DFT results

Within DFT (r2SCAN), Na2BaPbO4 in I-42m is found to have an electron eff. mass (ab plane) of 0.58 m_e and an electron effective mass along the c axis of 0.46 m_e.

monoclinic F<sub>7</sub>Fr<sub>3</sub>Pu in Cm, monoclinic was studied in r2SCAN shifted to the HSE06 gap, where its photon energy hν at the 1 per micron onset of direct absorption equals 6.12 eV, its calculated excess of the optical onset over the energy gap equals 2.19 eV, its photon energy hν at the 10 per micron onset of direct absorption equals 6.62 eV, its direct absorption coefficient at 589 nm equals 0.00 per μm and its ideal solar conversion efficiency of a 0.5 micron thick PV cell without phonon-assisted absorption equals 0.0 %.

cubic Cs<sub>2</sub>O<sub>3</sub>Pb<sub>2</sub> in I2<sub>1</sub>3, cubic was studied in r2SCAN+rVV10, where its ΔE(VB1–VB2) equals 1.00 eV.

hexagonal Ca<sub>2</sub>Cu<sub>6</sub>La in P6/mmm, hexagonal was studied in DFT (r2SCAN), where its nearest-neighbour Cu–Cu distance equals 2.40 Å, its nearest-neighbour bond length d(Ca–Cu) equals 3.11 Å and its nearest-neighbour bond length d(La–Cu) equals 3.12 Å.

monoclinic AgScSe<sub>3</sub>Sr in P2<sub>1</sub>/m, monoclinic was studied in DFT (r2SCAN), where its electron DOS effective mass equals 0.73 m_e, its effective density of states at the conduction band edge at 300 K equals 1.6e+19 per cm³, its ΔE to next CB equals 0.28 eV, its hole effective mass equals 0.65 m_e, its hole DOS effective mass equals 0.96 m_e and its effective valence band density of states (300 K) equals 2.4e+19 per cm³.

Within DFT (r2SCAN), MgFe2Pt9 in P4/mmm is found to have a largest sphere-integrated spin magnetic moment of 3.59 μB.

Within hybrid DFT (HSE06), orthorhombic CuRaS<sub>3</sub>Yb in Cmcm, orthorhombic is found to have a calculated E<sub>gap</sub> of 1.4 eV.

Within DFT (r2SCAN), monoclinic As<sub>4</sub>Ni<sub>4</sub>Zr<sub>3</sub> in Pm, monoclinic is found to have a Zr 4d partial density of states at the Fermi level per eV per Zr atom of 0.31, a Ni 3d partial density of states at the Fermi level per eV per Ni atom of 0.21, an As 4s partial density of states at the Fermi level per eV per As atom of 0.007 and an As 4p partial density of states at the Fermi level per eV per As atom of 0.077.

triclinic BCaIrO<sub>5</sub> in P-1, triclinic was studied in hybrid DFT (HSE06), where its calculated direct gap E<sub>g</sub>^dir equals 1.18 eV.

Within DFT (r2SCAN), LuAg2 in I4/mmm is found to have an unscreened free-carrier plasma energy ħω_p of 5.02 eV, a lowest unscreened intraband plasma energy over electric-field directions of 4.79 eV, a lowest plasmon energy ħω_pl of 10.98 eV, an α<sub>s</sub> (opaque sample) of 47 %, a visible light transmittance of a 10 nm film of 32 % and a spectral extent of optical hyperbolicity of 0.00 eV.

tetragonal Ge<sub>4</sub>La<sub>2</sub>Pt<sub>3</sub>Sn in P-4m2, tetragonal was studied in DFT (r2SCAN), where its volume per atom equals 20 Å^3/atom.

Within r2SCAN+SOC, monoclinic AsBi<sub>2</sub>Ca<sub>6</sub>P in P2<sub>1</sub>/c, monoclinic is found to have a spin splitting of the valence band of 0.00 meV, a valence-band spin-splitting constant of 0.00 eV Å, a spin-orbit-induced spin splitting in the conduction band of 0.00 meV and a conduction band spin splitting parameter α<sub>c</sub> of 0.00 eV Å.